Calculated properties

crystal & symmetry & system & method & remark & magnetic moment [μB/atom] \\
\hline
Rh₄CoAl₅ & P4/mmm & (101) slab, 11.6 Å thin film & r2SCAN meta-GGA & - & 0.08 \\
VIrGa & P6̄2m & (101̄0) slab, 6.2 Å thin film & HISS & - & 0.71 \\
CrAlF₆ & R3̄ & (112̄0) slab, 12.4 Å thin film & r2SCAN meta-GGA & - & 0.38 \\
Mo2VSe5Te & Cm & - & OFR2 & - & 0.09 \\
MnAu₈Cu₂ & - & (110)-oriented film, roughly 8 angstroms thick, using the ordered phase's crystallographic axes, outermost gold atoms replaced by palladium & DFT (PBEsol) & - & 0.41 \\
Ir3Co & Imm2 & (100) surface, 4.0 Å film & HSE06 hybrid DFT & - & 1.00 \\
Li₂NbVSe₄ & P6̄m2 & (112̄0) slab, 3.4 Å thin film & r2SCAN meta-GGA & doubtful & 0.25 \\
Ta₄Rh & - & (110)-oriented film, slab thickness ca. 10 Å, Miller indices {310} in the underlying cubic lattice, V substitution at the outermost Ta positions & r2SCAN meta-GGA & - & 0.58 \\
Cs₂TlMnCl₆ & - & (110)-oriented film, roughly 8 angstroms thick, using the ordered phase's crystallographic axes, outermost chlorine atoms replaced by bromine & DFT-LDA & - & 0.40 \\
Ti5Ga3 & I4/mcm & - & HISS & - & 0.45 \\
PVS4 & C2/m & sheet, 2 layers & rVV10 & - & 0.04 \\
Co₂FeNi & Pmm2 & - & r2SCAN meta-GGA & doubtful: this method may have relaxed the cell to another structure than the given one & 1.83 \\